Simulation summary

crystal & space group & method & result \\
\hline
ScMoGa & Imma & r²SCAN & magnitude of the Mo quadrupole coupling constant 3.74 MHz; highest pure quadrupole resonance frequency of molybdenum 1.11 MHz; EFG V$_{zz}$ (Ga) 12.4 ×10²¹ V/m²; (V$_{xx}$ − V$_{yy}$)/V$_{zz}$ at the Ga site 0.56; magnitude of the Ga quadrupole coupling constant 51.2 MHz; highest pure quadrupole resonance frequency of gallium 26.9 MHz \\
monoclinic gallium tantalate (GaTaO$_{4}$) & C2/m, monoclinic & r²SCAN & magnitude of the Ta quadrupole coupling constant 1442 MHz; highest pure quadrupole resonance frequency of tantalum 283 MHz \\